DFT results

The (101) facet of Hf4NiSn (P4/mcc) (6.3 Å film) was studied in GGA-PBEsol, where its surface energy per unit area equals 1.76 J/m2.

Within r²SCAN, the (010) facet of Cd2HgO3 (Imm2) (21.7 Å film) is found to have a surface energy per unit area of 0.87 J/m2.

The (10-11) facet of BaFe2H6 (P6/mmm) (9.2 Å film) was studied in HSE (remark: doubtful: it includes the strain energy of another functional's geometry), where its surface energy per unit area equals 0.48 J/m2.

Within PET-OMat-S (machine-learned potential), the (110) facet of TiRuPtAl (P4mm) (6.6 Å film) is found to have a surface energy per unit area of 1.60 J/m2.

The (110) facet of La2Si2O7 (C2/m) (5.7 Å film) was studied in r2SCAN+D4, where its surface energy per unit area equals 1.08 J/m2.

Within rev-vdW-DF2, the (100) facet of TiMoSi4 (C2/m) (13.5 Å film) (remark: doubtful: it includes the strain energy of another functional's geometry) is found to have a surface energy per unit area of 1.45 J/m2.

Within LDA, the (101) facet of Mo2Ni (I4/mcm) (9.2 Å film) (remark: doubtful: it includes the strain energy of another functional's geometry) is found to have a surface energy per unit area of 3.14 J/m2.

Within r²SCAN, the (110) surface of Li2NiIn (F-43m) (4.3 Å film) is found to have a surface energy per unit area of 0.84 J/m2.

Within rVV10, the (100) facet of TaPd (P4/nmm) (8.2 Å film) (remark: doubtful: it includes the strain energy of another functional's geometry) is found to have a surface energy per unit area of 2.63 J/m2.

Within LDA, the (10-10) surface of Y3Pd2Ga3Ge (P-62m) (12.7 Å film) (remark: doubtful: it includes the strain energy of another functional's geometry) is found to have a surface energy per unit area of 1.64 J/m2.

The (10-10) facet of Ti4Nb3Pt2 (P-3m1) (7.7 Å film) was studied in LDA (remark: doubtful: it includes the strain energy of another functional's geometry), where its surface energy per unit area equals 2.73 J/m2.

Within PET-OMat-S (machine-learned potential), the (11-20) facet of In4AlN2As3 (R3m) (7.8 Å film) is found to have a surface energy per unit area of 0.34 J/m2.